Relaxed structures from a DFT study of these cases:
- the reaction Cu* + Cl* + HNMe2(g) → Cu(NMe2)* + HCl(g) at a top Cu atom (originally bonded to 4 Cl) on CuCl2(001)
- the reaction Cu(NMe2)* + Cl* → Cu vacancy + CuCl(NMe2)(g) at a top Cu atom (originally bonded to 4 Cl) on CuCl2(001)
- the reaction Cu* + 2 Cl* → Cu vacancy + CuCl2(g) at a top Cu atom (originally bonded to 4 Cl) on CuCl2(001)
- the reaction Cu* + 2 Cl* + HNMe2(g) → Cu vacancy + CuCl(NMe2)(g) + HCl(g) at a top Cu atom (originally bonded to 4 Cl) on CuCl2(001)
- the etch reaction CuCl2(s) + HNMe2(g) → CuCl(NMe2)(g) + HCl(g) of bulk CuCl2 (C2/m)
- a top Cu atom (originally bonded to 4 Cl) carrying 1 NMe2 (the surface has 1 Cl fewer) on CuCl2(001)

They can include metastable forms and reference structures, such as a clean host or a free molecule. Learned potentials proposed many of the starting structures, and made any amorphous part.

A slab (C2Cl59Cu30H6N, net moment 30 μB), relaxed in r2SCAN+rVV10 with the first 30 atoms held:
98
Lattice="13.0369 0 0 -2.5868 12.7777 0 0 0 27.5" pbc="T T F"
Cl 9.778 0.508 6
Cl 6.129 1.36 6
Cl 2.48 2.212 6.001
Cl 11.868 3.064 6
Cl 8.219 3.916 6
Cl 4.57 4.767 6.001
Cl 0.921 5.619 6
Cl 10.309 6.471 6
Cl 6.66 7.323 6.001
Cl 3.011 8.175 6
Cl -0.638 9.027 6
Cl 8.75 9.879 6
Cl 5.101 10.73 6
Cl 1.452 11.582 6
Cl -2.197 12.434 6.001
Cu 4.473 0.582 7.36
Cu 0.824 1.434 7.36
Cu 10.212 2.286 7.36
Cu 6.563 3.138 7.36
Cu 2.914 3.989 7.36
Cu -0.735 4.841 7.36
Cu 8.653 5.693 7.36
Cu 5.004 6.545 7.36
Cu 1.355 7.397 7.36
Cu 10.743 8.249 7.36
Cu 7.094 9.1 7.36
Cu 3.445 9.952 7.36
Cu -0.204 10.804 7.36
Cu 9.184 11.656 7.36
Cu 5.535 12.508 7.36
Cl 12.208 0.653 8.722
Cl 8.561 1.503 8.72
Cl 4.905 2.362 8.716
Cl 1.264 3.209 8.723
Cl 10.651 4.059 8.721
Cl 6.999 4.914 8.72
Cl 3.354 5.763 8.724
Cl -0.303 6.619 8.716
Cl 9.084 7.472 8.716
Cl 5.442 8.318 8.725
Cl 1.784 9.179 8.714
Cl -1.868 10.033 8.711
Cl 7.531 10.873 8.723
Cl 3.879 11.731 8.716
Cl 0.222 12.588 8.711
Cl 0.094 10.562 11.638
Cl 4.803 0.295 11.655
Cl 7.003 2.762 11.686
Cl 9.11 5.339 11.687
Cl 1.709 7.128 11.711
Cl 11.092 7.982 11.656
Cl 3.777 9.663 11.713
Cl 1.202 1.174 11.809
Cl 10.641 1.938 11.751
Cl -0.277 4.499 11.762
Cl 9.516 11.339 11.809
Cl 5.964 12.128 11.76
Cl 3.373 3.71 11.939
Cl 5.477 6.159 11.936
Cl 7.461 8.706 11.939
Cu 1.896 9.085 12.843
Cu 5.294 2.026 13.015
Cu 7.485 4.517 13.05
Cu 9.492 7.161 13.016
Cu -1.554 9.768 13.027
Cu 0.545 12.334 13.026
Cu 8.989 1.136 13.108
Cu 11.098 3.714 13.109
Cu 0.083 6.332 13.06
Cu 4.241 11.414 13.06
Cu 12.582 0.349 13.161
Cu 1.696 2.939 13.232
Cu 7.883 10.505 13.231
Cu 4.066 5.349 13.534
Cu 5.992 7.703 13.535
H 3.202 8.026 14.061
Cl 0.355 8.216 14.326
Cl 2.447 10.772 14.322
Cl 3.66 1.266 14.442
Cl 9.912 8.911 14.444
Cl -1.085 11.527 14.417
Cl 7.317 0.361 14.452
Cl 0 2.133 14.529
Cl 9.435 2.923 14.458
Cl 5.911 3.641 14.484
Cl 11.526 5.506 14.451
Cl 8.031 6.234 14.485
Cl 8.336 12.328 14.528
Cl 2.157 4.705 14.648
Cl 6.242 9.703 14.649
N 4.706 6.79 14.771
C 3.599 7.696 15.019
H 2.796 7.203 15.575
H 3.923 8.578 15.58
H 6.056 5.685 15.985
C 5.22 6.367 16.075
H 4.422 5.871 16.639
H 5.546 7.247 16.641

A slab (C2Cl59Cu30H6N, net moment 30 μB), relaxed in r2SCAN+rVV10 with the first 30 atoms held:
98
Lattice="13.0369 0 0 -2.5868 12.7777 0 0 0 27.5" pbc="T T F"
Cl 9.778 0.508 6
Cl 6.129 1.36 6
Cl 2.48 2.212 6.001
Cl 11.868 3.064 6
Cl 8.219 3.916 6
Cl 4.57 4.767 6.001
Cl 0.921 5.619 6
Cl 10.309 6.471 6
Cl 6.66 7.323 6.001
Cl 3.011 8.175 6
Cl -0.638 9.027 6
Cl 8.75 9.879 6
Cl 5.101 10.73 6
Cl 1.452 11.582 6
Cl -2.197 12.434 6.001
Cu 4.473 0.582 7.36
Cu 0.824 1.434 7.36
Cu 10.212 2.286 7.36
Cu 6.563 3.138 7.36
Cu 2.914 3.989 7.36
Cu -0.735 4.841 7.36
Cu 8.653 5.693 7.36
Cu 5.004 6.545 7.36
Cu 1.355 7.397 7.36
Cu 10.743 8.249 7.36
Cu 7.094 9.1 7.36
Cu 3.445 9.952 7.36
Cu -0.204 10.804 7.36
Cu 9.184 11.656 7.36
Cu 5.535 12.508 7.36
Cl 12.193 0.666 8.708
Cl 8.548 1.507 8.715
Cl 4.909 2.355 8.721
Cl 1.253 3.219 8.711
Cl 10.639 4.069 8.713
Cl 6.996 4.913 8.721
Cl 3.353 5.766 8.722
Cl -0.299 6.619 8.719
Cl 9.083 7.475 8.72
Cl 5.446 8.319 8.727
Cl 1.801 9.168 8.728
Cl -1.852 10.018 8.71
Cl 7.533 10.876 8.729
Cl 3.886 11.723 8.726
Cl 0.234 12.577 8.718
Cl 9.857 11.271 11.518
Cl 1.305 1.171 11.575
Cl 10.418 2.042 11.664
Cl 3.349 3.719 11.72
Cl -0.427 4.53 11.718
Cl 0.202 10.443 11.744
Cl 4.905 0.253 11.8
Cl 6.934 2.828 11.817
Cl 8.913 5.462 11.788
Cl 1.699 7.077 11.829
Cl 11.076 7.91 11.767
Cl 5.873 12.151 11.751
Cl 5.376 6.356 11.981
Cl 3.828 9.554 12.035
Cl 7.267 8.954 12.058
Cu 7.776 11.119 12.285
Cu 12.754 0.311 12.9
Cu 1.654 2.895 12.997
Cu 8.89 1.164 13.14
Cu 5.248 2.057 13.119
Cu 10.962 3.723 13.083
Cu 0.017 6.26 13.131
Cu -1.484 9.696 13.099
Cu 0.684 12.211 13.145
Cu 7.292 4.662 13.16
Cu 3.685 5.429 13.171
Cu 9.413 7.192 13.165
Cu 1.995 8.894 13.19
Cu 5.526 8.168 13.504
Cu 4.58 10.937 13.717
Cl 8.373 12.431 14.083
Cl -0.03 2.092 14.295
Cl 1.986 4.59 14.444
Cl -1.132 11.55 14.387
Cl 3.589 1.285 14.458
Cl 9.331 2.94 14.482
Cl 11.408 5.455 14.478
Cl 0.411 8.005 14.54
Cl 10.016 8.88 14.544
H 7.573 9.964 14.459
Cl 5.734 3.761 14.551
Cl 7.777 6.419 14.567
Cl 2.22 10.701 14.554
Cl 7.513 0.168 14.694
Cl 4.022 6.98 14.744
N 5.539 9.612 14.896
C 6.905 9.901 15.306
H 7.266 9.088 15.947
H 3.718 9.234 15.939
H 6.948 10.831 15.881
C 4.75 9.494 16.13
H 4.782 10.45 16.664
H 5.199 8.728 16.771

A slab (C2Cl59Cu30H6N, net moment 30 μB), relaxed in r2SCAN+rVV10 with the first 30 atoms held:
98
Lattice="13.0369 0 0 -2.5868 12.7777 0 0 0 27.5" pbc="T T F"
Cl 9.778 0.508 6
Cl 6.129 1.36 6
Cl 2.48 2.212 6.001
Cl 11.868 3.064 6
Cl 8.219 3.916 6
Cl 4.57 4.767 6.001
Cl 0.921 5.619 6
Cl 10.309 6.471 6
Cl 6.66 7.323 6.001
Cl 3.011 8.175 6
Cl -0.638 9.027 6
Cl 8.75 9.879 6
Cl 5.101 10.73 6
Cl 1.452 11.582 6
Cl -2.197 12.434 6.001
Cu 4.473 0.582 7.36
Cu 0.824 1.434 7.36
Cu 10.212 2.286 7.36
Cu 6.563 3.138 7.36
Cu 2.914 3.989 7.36
Cu -0.735 4.841 7.36
Cu 8.653 5.693 7.36
Cu 5.004 6.545 7.36
Cu 1.355 7.397 7.36
Cu 10.743 8.249 7.36
Cu 7.094 9.1 7.36
Cu 3.445 9.952 7.36
Cu -0.204 10.804 7.36
Cu 9.184 11.656 7.36
Cu 5.535 12.508 7.36
Cl 12.194 0.668 8.706
Cl 8.551 1.507 8.717
Cl 4.905 2.358 8.719
Cl 1.258 3.214 8.717
Cl 10.641 4.068 8.715
Cl 6.995 4.915 8.719
Cl 3.356 5.764 8.726
Cl -0.299 6.618 8.72
Cl 9.083 7.473 8.72
Cl 5.446 8.317 8.728
Cl 1.793 9.171 8.721
Cl -1.854 10.021 8.712
Cl 7.536 10.87 8.73
Cl 3.881 11.728 8.721
Cl 0.23 12.581 8.718
Cl 9.8 11.327 11.553
Cl 4.849 0.246 11.733
Cl 1.282 1.143 11.691
Cl 10.557 1.993 11.68
Cl 6.903 2.821 11.719
Cl -0.363 4.535 11.722
Cl 8.98 5.415 11.733
Cl 11.086 7.938 11.75
Cl 5.888 12.173 11.683
Cl 3.328 3.706 11.789
Cl 1.742 7.066 11.782
Cl 3.812 9.611 11.817
Cl 0.18 10.463 11.764
Cl 5.398 6.292 12.031
Cl 7.317 8.837 12.235
Cu 7.78 11.005 12.469
Cu 12.617 0.305 12.981
Cu 4.065 11.52 12.979
Cu 8.956 1.184 13.079
Cu 5.241 2.062 13.078
Cu 1.625 2.895 13.079
Cu 11.051 3.715 13.094
Cu 7.383 4.551 13.105
Cu 0.062 6.296 13.107
Cu 9.442 7.167 13.118
Cu 2.13 8.861 13.132
Cu -1.55 9.733 13.091
Cu 0.557 12.272 13.082
Cu 3.673 5.448 13.229
Cu 5.916 7.783 13.716
Cl 8.299 12.353 14.268
Cl 7.252 0.431 14.403
Cl -0.058 2.086 14.383
Cl 9.38 2.947 14.446
H 6.066 10.647 14.369
Cl 3.616 1.254 14.452
Cl 5.741 3.77 14.502
Cl 1.996 4.606 14.512
Cl 11.472 5.483 14.466
Cl 0.477 8.07 14.48
Cl 9.942 8.875 14.532
Cl 2.539 10.665 14.484
Cl -1.094 11.506 14.453
Cl 7.961 6.186 14.582
Cl 3.943 7.153 14.724
N 6.281 8.813 15.316
C 6.038 10.215 15.37
H 5.04 10.39 15.795
H 6.77 10.727 16.003
H 6.319 7.161 16.594
C 6.583 8.215 16.588
H 7.664 8.3 16.763
H 6.067 8.744 17.394

A molecule (C2ClCuH6N, net moment 1 μB), relaxed in r2SCAN+rVV10:
11
C2ClCuH6N
Cu 1.486 -1.207 -0.485
Cl 3.025 -2.454 -0.993
N 0.145 -0.121 -0.045
C -1.16 -0.176 -0.655
C 0.25 0.914 0.954
H -1.397 0.78 -1.139
H -1.932 -0.349 0.107
H -1.209 -0.97 -1.396
H 0.046 1.897 0.509
H 1.242 0.925 1.399
H -0.496 0.76 1.745
